*HCOOH → *CHOH + *O on CH2CHCH2*-precovered Rh(111), 3.0 CH2CHCH2* nm⁻² (lateral cell area: 1.01 nm²) was studied in RPBE//rev-vdW-DF2 (remark: not checked against measurements), where its energy of reaction with all species adsorbed separately equals 0.46 eV.
Within r²SCAN+rVV10, the reaction Hf* + 4 F* + 4 Sn(acac)2(g) → Hf vacancy + Hf(acac)4(g) + 4 SnF(acac)(g) at a top Hf atom (originally bonded to already come out onto the surface, 6.3 Å from its site, and has 6 F) on fluorinated monoclinic HfO2(-111), with 18.3 F per nm² (in a rebuilt form of the surface, 1.31 nm² cell) (remark: this method missed its lab check on which materials etch; the surface has many rebuilt forms, and lower ones may exist; the surface is metastable, as it has a lower form) is found to have a ΔE_rxn per atom removed (overall reaction) of 1.90 eV.